Simulation summary

Tl4H4TeSe3 (P1, triclinic) was studied in HSE06+D3, where its calculated bandgap equals 1.00 eV. Within rVV10, InSb3SSe5 (Cm, monoclinic) (remark: doubtful: the gap is so narrow that the bands may be inverted) is found to have an orientationally averaged effective hole mass (harmonic average) of 0.217 m₀. Within PET-MAD-S 1.6 (machine-learned potential), BaRhAg2 (R3m) is found to have a single-crystal elastic constant C44 of 6.69 GPa and a νH of 0.314. Y3NiCu2Al3 (P-62m, hexagonal) was studied in DFT (PBEsol), where its frequency of the lowest Γ-point optical mode (negative values denote imaginary frequencies) equals 113.4 cm⁻¹, its ab-plane electron-phonon resistivity at room temperature equals 73.51 micro-ohm cm, its ρc (phonon-limited, 300 K) equals 31.65 micro-ohm cm, its electron-phonon coupling constant λ equals 0.547 and its electron mean free path (EMFP) at room temperature equals 3.273 nm. Within HSE03, Y3AgAl3Ge2 (P-62m, hexagonal) is found to have a mean density of states in a window of roughly ±0.2 eV centred on EF of 0.380 states/eV per atom. MoRh2Zn (I4/mmm, tetragonal) was studied in DFT-LDA, where its calculated bandgap equals 0.00 eV. Within PBEsol+U, NaCaAsO4 (I-4, tetragonal) is found to have an average electron effective mass of 0.52 m₀. Within HSE06 hybrid DFT, Sn3Ge5 (I-42m, tetragonal) is found to have a calculated bandgap of 0.00 eV. NaIn2BiI6 (R3) was studied in HSE06 hybrid DFT, where its frequency of the lowest Γ-point optical mode (negative values denote imaginary frequencies) equals 28.15 cm⁻¹. Within DFT-LDA, SrCaAlTaO6 (F-43m, cubic) (remark: doubtful) is found to have an orientationally averaged effective hole mass (harmonic average) of 1.103 m₀. Zr4GeC2As (P-6m2, hexagonal) was studied in PET-OMAD-S (machine-learned potential), where its frequency of the lowest Γ-point optical mode (negative values denote imaginary frequencies) equals 90.87 cm⁻¹. MgLa2O4 (Cmce, orthorhombic) was studied in DFT (PBEsol), where its formation energy from the elements equals -3.22 eV atom⁻¹. ZrSn3O8 (Immm, orthorhombic) was studied in PET-OMAD-S (machine-learned potential), where its polycrystalline shear wave velocity equals 2.999 km s⁻¹ and its elastic-constant Debye temperature TD equals 435.0 K. Within r2SCAN meta-GGA, BaCuSn (Imm2, orthorhombic) (at the lattice parameters of BaAgSn) is found to have a nearest-neighbor distance averaged over all atoms of 3.097 Å and an average Cu-site bond length (3 nearest neighbors) of 2.949 Å. TiMo2Co (Imm2, orthorhombic) was studied in HSE06 hybrid DFT, where its calculated bandgap equals 0.00 eV. ZnNi2V2O8 (Cmce, orthorhombic) was studied in DFT (PBEsol), where its net magnetic moment μ equals 0.31 Bohr magnetons per atom. Within vdW-DF-C09, NbRuIrCu (Pmmm) is found to have a volume per atom of 14.0 Å^3/atom. Zr3NbSi2C2 (P3m1) was studied in revTPSS, where its mean density of states in a window of roughly ±0.2 eV centred on EF equals 0.485 states/eV per atom. Within HSE06 hybrid DFT, HfTiNS (R3m) is found to have a formation energy from the elements of -1.59 eV atom⁻¹. Within HSE06+D3(BJ), TlIn3H4Se4 (P1, triclinic) (at the lattice parameters of TlIn3H4S4) is found to have a calculated smallest direct gap of 2.543 eV. Within HSE06 hybrid DFT, ZrCu2Ge (Fm-3m, cubic) is found to have a formation energy from the elements of -0.15 eV atom⁻¹. Within DFT (PBEsol), Li2YSbTe3Se (Pm) is found to have an incompressibility of 35 GPa. InAlN2 (R-3m, rhombohedral) (under 6 GPa) was studied in PBEsol+D3(BJ), where its volume per atom equals 10.0 Å^3/atom. Within RPA@r2SCAN, half-Heusler TiIrSb (F-43m, cubic) is found to have a formation energy from the elements of -0.85 eV atom⁻¹.